Q: What does GGA-PBE give for ordered Ge0.5Si0.5O2 (space group I-4) (remark: doubtful)?
A: The hole mass (harmonic mean over directions) is 5.347 m_e.

Q: What does r2SCAN+rVV10 give for CdSnGe2O7 (space group C2)?
A: The hole mass (harmonic mean over directions) is 2.325 m_e.

Q: What does r²SCAN give for SnAl2HfO6 (space group P4/mmm) (remark: doubtful)?
A: The hole mass (harmonic mean over directions) is 0.382 m_e.

Q: What does PBEsol+U give for YNbO4 (space group Cmmm)?
A: The hole mass (harmonic mean over directions) is 2.325 m_e.

Task: estimate the GLLB-SC result for Li4NCl (space group R-3m) (remark: doubtful).
Answer: hole mass (harmonic mean over directions) 1.292 m_e

Q: What does GGA-PBEsol give for ordered Hf0.75Ti0.25O2 (space group Immm) (+0.75% biaxial strain in the (001) plane)?
A: The hole mass (harmonic mean over directions) is 1.975 m_e and the mean in-plane stress, positive in tension is 4.420 GPa.

Task: estimate the LAK result for GaAl7P8 (space group Pm) (+2% uniaxial strain along [010]).
Answer: hole mass (harmonic mean over directions) 0.473 m_e

Q: What does GGA-PBEsol give for Sr2TiPbO6 (space group Fm-3m) (remark: doubtful)?
A: The hole mass (harmonic mean over directions) is 1.124 m_e.

Q: What does DFT-LDA give for Li2NbVF6 (space group R3) (+1.12% shear strain between [0001] and [11-20]) (remark: doubtful)?
A: The hole mass (harmonic mean over directions) is 2.743 m_e, the energy relative to the unstrained cell is 0.183 meV/atom and the shear stress is 0.507 GPa.

Task: estimate the RPBE+D3 result for BiSbCl3I3 (space group P3).
Answer: hole mass (harmonic mean over directions) 1.865 m_e

Q: What does rev-vdW-DF2 give for ordered Sn0.25Ge0.75S0.25Se0.75 (space group Pm) (+1.5% uniaxial strain along [001])?
A: The hole mass (harmonic mean over directions) is 0.292 m_e, the energy relative to the unstrained cell is 0.787 meV/atom and the uniaxial stress, positive in tension is 0.718 GPa.

Q: What does GGA-PBE give for LaScS3 (space group Pnma) (-2.25% biaxial strain in the (010) plane)?
A: The hole mass (harmonic mean over directions) is 0.489 m_e.

Task: estimate the GGA-PBEsol result for stephanite (Ag5SbS4) (+2% biaxial strain in the (010) plane) (remark: doubtful).
Answer: hole mass (harmonic mean over directions) 2.089 m_e

Task: estimate the GGA-PBE result for Pb2BiTaO6 (space group Pmm2).
Answer: hole mass (harmonic mean over directions) 1.313 m_e

Q: What does GLLB-SC give for ordered AlP0.75As0.25 (space group Amm2) (+2% biaxial strain in the (001) plane)?
A: The hole mass (harmonic mean over directions) is 0.346 m_e.

Task: estimate the GGA-PBEsol result for YLaAl2O6 (space group P21/c) (on the lattice of YLuAl2O6).
Answer: hole mass (harmonic mean over directions) 1.475 m_e

Task: estimate the r²SCAN result for elpasolite Rb2NaAlF6 (space group Fm-3m) (remark: doubtful).
Answer: hole mass (harmonic mean over directions) 4.481 m_e

Q: What does revTPSS give for AgF2H (space group R-3m) (remark: doubtful)?
A: The hole mass (harmonic mean over directions) is 6.207 m_e.

Task: estimate the PBE+D3(BJ) result for CSi2O6 (space group C2).
Answer: hole mass (harmonic mean over directions) 2.748 m_e

Task: estimate the r²SCAN result for HfGe2SiO8 (space group Pm).
Answer: hole mass (harmonic mean over directions) 1.537 m_e

Task: estimate the revPBE result for Ga2BAl3N6 (space group P31m).
Answer: hole mass (harmonic mean over directions) 0.592 m_e

Q: What does DFT-LDA give for SnGe3Se3Te (space group Pm) (+0.75% uniaxial strain along [010])?
A: The hole mass (harmonic mean over directions) is 0.317 m_e.

Q: What does r²SCAN give for LiLaV2O7 (space group I-4m2) (+3% uniaxial strain along [110])?
A: The hole mass (harmonic mean over directions) is 1.461 m_e, the energy relative to the unstrained cell is 6.659 meV/atom and the uniaxial stress, positive in tension is 5.985 GPa.

Q: What does r2SCAN+D3(BJ) give for ScHO2 (space group Cmc21) (at 6 GPa) (remark: doubtful)?
A: The hole mass (harmonic mean over directions) is 1.023 m_e.